DFT results

We ran r2SCAN+D4 on CuAgSe4O10 in P-1, triclinic (remark: doubtful) and found that its mean electron mass is 1.32 m_e.
When TiTaWRu3 in P3m1, trigonal is calculated with PET-MAD-S 1.6 (machine-learned potential) (remark: without LO-TO splitting), the top optical phonon is 230 cm-1.
We ran r²SCAN on Hf2ZrSe6 in Cm, monoclinic and found that its volume is 25.8 Å³/atom.
We ran GGA-PBEsol on FeSi-type RuSi in P213, cubic (-2% biaxial strain in the (111) plane) and found that its lowest optical phonon at the zone centre (negative if imaginary) is 166.7 cm⁻¹.
We ran HSE on Ba2CaO3 in Immm, orthorhombic and found that its energy of formation is -2.67 eV/atom.
We ran HSE on BaAg2Si2 in I4/mmm, tetragonal (+2% biaxial strain in the (110) plane) and found that its lowest optical phonon at the zone centre (negative if imaginary) is 65.37 cm⁻¹.
When Al3In2P4Sb in P1 is calculated with GGA-PBEsol, the bulk modulus is 71 GPa.
When CsCuSe in Cmcm, orthorhombic (+1.2% uniaxial strain along [100]) is calculated with HSE, the lowest optical phonon at the zone centre (negative if imaginary) is 22.60 cm⁻¹.